DFT results

Na/F co-doped BaTiO3 perovskite (1 Na replacing Ba and 1 F replacing O per 8 f.u.), most stable configuration found, fully relaxed, P1 symmetry, pseudocubic a ≤ b ≤ c
functional: PBEsol on r²SCAN+rVV10 geometries
remark: not checked against measurements; functionals give different space groups
⟨Z*_aa⟩ of Ba: 2.71 e
bb component of the Born effective charge tensor averaged over Ba sites: 2.75 e
mean Z*_cc(Ba): 2.89 e
⟨Z*_aa⟩ of Na: 1.18 e
bb component of the Born effective charge tensor averaged over Na sites: 1.21 e
mean Z*_cc(Na): 1.15 e